Simulation summary

[SevenNet-0 (machine-learned potential)] Ba3Nb2ZrO9 (P-3m1): B0 = 154 GPa
[MACE-MPA-0 (machine-learned potential)] BaAuZn2Ge (I4mm): B0 = 58 GPa
[GGA-PBEsol] ZnWSe4 (P2/c): B0 = 59 GPa
[rVV10] TaWV₂S₈ (No. 156): B0 = 54 GPa
[PET-MAD-S 1.6 (machine-learned potential)] Al₂W₅ (No. 166): B0 = 201 GPa
[PET-OMat-S (machine-learned potential)] Cr₂TaWN₄ (No. 156): B0 = 230 GPa
[SevenNet-l3i5 (machine-learned potential)] PbFe₂F₆ (No. 162) (remark: doubtful: it relaxed to a cell whose proportions differ from the given one's by over 8%): B0 = 60 GPa
[PET-OMat-S (machine-learned potential)] TiPtSi (No. 186): B0 = 163 GPa
[MACE-MPA-0 (machine-learned potential)] Mn₆CAs₂ (No. 162), pressurized to 10 GPa: B0 = 205 GPa
[rVV10] RuF₂Br₂ (No. 65) (remark: not the ground state): B0 = 24 GPa
[PET-OMAD-S+D3(BJ) (machine-learned potential)] Cd₂Al₂Se₃Te₂ (No. 164): B0 = 45 GPa
[HSE] VRuCoPt (Pmmm): B0 = 297 GPa
[GGA-PBEsol] CaCoPtSi₂ (No. 119): B0 = 120 GPa
[PET-OMAD-S (machine-learned potential)] YSn2N3 (I4/mmm): B0 = 137 GPa
[GGA-PBEsol] PdGe₂ (No. 64): B0 = 120 GPa
[DFT-LDA] Ba2CaSb2 (P-3m1): B0 = 32 GPa